Calculated properties

Calculations on U<sub>4</sub>C<sub>2</sub>N [R-3m] with DFT (r2SCAN) yield a bare plasma frequency ω<sub>pl</sub> of 2.97 eV, a Fermi-surface rms average of v<sub>F</sub> of 2.21 ×10⁵ m/s, a product of resistivity and mean free path of 13.0 ×10⁻¹⁶ Ω m², a ħω_p,min of 2.36 eV, a ħω_p (max) of 3.23 eV and a best-axis ρλ of 10.9 ×10⁻¹⁶ Ω m².

With DFT (r2SCAN), we obtain for AuZn<sub>3</sub> [P6<sub>3</sub>/mmc] a density of states at the Fermi level with spin-orbit coupling of 0.20 per eV per atom.

With DFT (r2SCAN), we obtain for Ba<sub>2</sub>AgO<sub>4</sub> [I4/mmm] a bulk modulus B of 101 GPa.

Calculations on Rb<sub>2</sub>TlTiI<sub>6</sub> [P-1] with r2SCAN+U+rVV10 yield a density of states effective mass for electrons of 6.9 mₑ, an electron effective density of states (Nc) at 300 K of 4.6e+20 cm⁻³, a separation between the lowest conduction band and the next one of the same spin of 0.02 eV, an effective mass of holes of 3.5 mₑ, a hole DOS effective mass of 7.0 mₑ and a N<sub>V</sub> (300 K) of 4.6e+20 cm⁻³.

Calculations on LiMnCrO4 [Imma] with r2SCAN+U yield an E<sub>form</sub> of -2.23 eV/atom.

Calculations on Rh8SnSb2 [Immm] with DFT (r2SCAN) yield a stiffness matrix element C<sub>44</sub> of 103 GPa, a stiffness matrix element C<sub>55</sub> of 90.4 GPa and a stiffness matrix element C<sub>66</sub> of 109 GPa.

Calculations on BaScB<sub>12</sub> [Fm-3m] with DFT (r2SCAN) yield an atomic volume of 10.3 Å³ per atom.

With r2SCAN+rVV10, we obtain for Pa<sub>6</sub>P<sub>2</sub>Te<sub>3</sub>S [C2/m] a bare plasma frequency ω<sub>pl</sub> of 2.70 eV, a Fermi-surface rms average of v<sub>F</sub> of 2.11 ×10⁵ m/s, a product of resistivity and mean free path of 14.8 ×10⁻¹⁶ Ω m², a ħω_p,min of 2.04 eV, a ħω_p (max) of 3.00 eV and a best-axis ρλ of 12.0 ×10⁻¹⁶ Ω m².

Calculations on BaCuZn [P63/mmc] with DFT (r2SCAN) yield a resistivity–mean free path product along the worst axis of 15.5 ×10⁻¹⁶ Ω m².

With hybrid DFT (HSE06), we obtain for CuZnF<sub>4</sub> [Cmmm] a maximum magnitude of the atomic-sphere moment μ(Cu) of 0.84 Bohr magnetons.

With DFT (r2SCAN), we obtain for BaFe<sub>8</sub>As<sub>4</sub> [I4/m] a stiffness matrix element C<sub>16</sub> of 15.9 GPa.

Calculations on LaAg<sub>2</sub>Zn<sub>3</sub> [Cmcm] with DFT (r2SCAN) yield a L* (CIELAB colour) of 84, an a* of -3, a CIELAB b* of 7 and a CIE 1976 a,b chroma of 8.